We ran PET-OMat-S (machine-learned potential) on Ti5CN4 in Immm and found that its bulk modulus is 267 GPa.
We ran GGA-PBEsol on the (100) facet of orthorhombic OsB2 in Pmmn (4.3 Å film) and found that its mean distance to the nearest neighbour is 1.877 Å, its distance between the film's outermost nuclei is 2.756 Å and its shortest distance between two atoms is 1.722 Å.
When the (100) surface of Ga2Al3P2As3 in Imm2 (6.0 Å film) is calculated with GGA-PBE, the electron affinity is 4.94 eV.
We ran GGA-PBEsol on GaBP2 in R3m (remark: doubtful) and found that its mean electronic relative permittivity is 10.66 and its long-wavelength refractive index (mean over directions) is 3.266.